Computed values

compound	case	method	remark	result
interstitial O₂ in an amorphous In–Ga–Zn oxide with atomic ratio In:Ga:Zn = 4:1:1	mean over sites next to voids	r2SCAN	a learned potential made the glass; not checked against measurements, and a related check on crystals missed	(0/2−) charge transition level below the CBM 0.26 eV; (0/1−) charge transition level below the CBM 0.34 eV; (1−/2−) charge transition level below the CBM 0.18 eV
single N-for-O substitution in amorphous-phase InGaZnO₄	oxygen site, original nearest neighbors: Ga 1.81 Å, Zn 2.00 Å, In 2.10 Å	HISS	a learned potential made the glass; not checked against measurements, and a related check on crystals missed; a single hole may be bound too weakly; one site in one model	donor ionization energy (1+/0) 1.00 eV; (0/1−) charge transition level below the CBM 0.98 eV; (1+/0) charge transition level above the VBM 2.25 eV; acceptor ionization energy (0/1−) 2.28 eV
substitutional F at the O site in a-InGaZnO with In:Ga:Zn = 4:2:3	O site originally coordinated by two Ga at 1.89 and 1.92 Å and two In at 2.29 and 2.30 Å	HISS	a learned potential made the glass; not checked against measurements; one site in one model	(1+/1−) charge transition level below the CBM -0.83 eV
Cl_O defect in a-Ga-Zn-O (Ga/Zn = 1/5)	O site, first-shell Zn at 1.90, 1.95, 1.99 and 2.06 Å in the undefected cell	r2SCAN	a learned potential made the glass; not checked against measurements; one site in one model; in a larger cell the conduction band may take its electrons; includes a lasting rearrangement of the glass	(1+/1−) charge transition level below the CBM -0.76 eV